## the reaction SiH3F* → SiH3* + F* on Si-terminated hexagonal MoSi2(10-11)
RPBE//rev-vdW-DF2 results
remark: the reactant is unbound in this method, so this means little
reaction barrier measured from the adsorbed reactant: 0.98 eV